Calculated properties

r2SCAN+rVV10//rev-vdW-DF2 run on reaction MoCp2Cl2(g) + SiH4(g) → Mo(s) + 2 CpH(g) + SiCl2(g) + H2(g) (remark: this method missed its lab check, putting depositions too far uphill) finished: ΔE_elec of reaction = 1.45 eV, free energy of reaction, ΔGr, at 200 °C and a partial pressure of 1 bar for each gas = -0.21 eV, free energy of reaction, ΔGr, at 300 °C and a partial pressure of 1 bar for each gas = -0.54 eV, free energy of reaction, ΔGr, at 400 °C and a partial pressure of 1 bar for each gas = -0.87 eV